| Formula | Space group | Case | Theory | Remark | Result |
|---|---|---|---|---|---|
| As3 B1 Ga1 In1 | Imm2 | - | evGW0@r2SCAN | - | theoretical max. energy gap near EF 0.494 eV; theoretical HOMO-LUMO energy gap ΔEHL 0.494 eV |
| Co2 Pt1 | - | (001) surface slab, about 11 Å thick, with Rh for the outermost Co | DFT-HSE06 | - | largest on-site spin moment 2.304 μ_B |
| Pd5CuGa6 | C2/m | neutral Ga vacancy (8-fold site), 36-atom cell | DFT-PBEsol | doubtful: the average over energy may be far from the value at the Fermi level itself, and can even change the other way | DOS within ~0.4 eV of EF 0.312 states/eV per atom |
| Bi2 Ca1 O4 | C2/m | - | SevenNet-l3i5 (machine-learned potential) | - | bulk modulus B0 49 GPa |
| Al3 In2 P5 | C2 | - | DFT-HSE06 | - | theoretical max. energy gap near EF 2.374 eV; theoretical HOMO-LUMO energy gap ΔEHL 2.374 eV |
| Ge1 O8 Rb8 Si1 | P1 | - | HSE06@PBE | - | theoretical band-gap energy 4.09 eV |
| Pb5 S2 Se1 Te2(010) slab | Imm2 | 12.4 Å film | DFT-PBEsol | - | E_surf 0.17 J/m2 |
| NaBaHgBi | F-43m | - | DFT-HSE06 | doubtful | conduction-band effective mass 0.42 m_0 |
| Au1 In2 La3 Mg3 | P31m | neutral lanthanum vacancy, 27-atom cell, from the pure elements | DFT-r2SCAN | - | energy of formation 3.21 eV |
| Co3 Ru1 Si8 | Fmmm | neutral ruthenium antisite on the silicon site, 24-atom cell | r2SCAN+rVV10 | - | DOS within ~0.4 eV of EF 0.400 states/eV per atom |
| Au2GeSb | R-3m | (11-20) surface, 7.9 Å film | DFT (LDA) | doubtful: it includes the strain energy of another functional's geometry | E_surf 0.83 J/m2 |
| Al6 Co3 Ni1 Ru2 | Pmmm | substitutional germanium on the aluminum site (next to 6 Al, 4 Co, 2 Ni and 2 Ru), 1 in 12 | PET-OMat-S (machine-learned potential) | - | substitution energy 0.81 eV |
| F5 K1 Rb4 | I4/m | substitutional strontium on the rubidium site, 1 in 12 | DFT-HSE06 | - | theoretical max. energy gap near EF 7.226 eV; theoretical HOMO-LUMO energy gap ΔEHL 0.000 eV |
| Pt1 Se2 Te2 Zr1 | P-3m1 | substitutional chromium on the platinum site, 1 in 4 | DFT-PBEsol | - | DOS within ~0.4 eV of EF 0.341 states/eV per atom; DOS spin polarization near EF 8.46 %; total magnetic moment per cell 2.687 μ_B; largest on-site spin moment 3.331 μ_B |
| Mn1 Rb1 Se2(100) slab | I-4m2 | 5.9 Å film | DFT-HSE06 | doubtful: it includes the strain energy of another functional's geometry | E_surf 0.41 J/m2 |
| Hf4SbAs2P | P-6m2 | (11-20) surface, 7.5 Å film | DFT-r2SCAN | - | E_surf 1.45 J/m2 |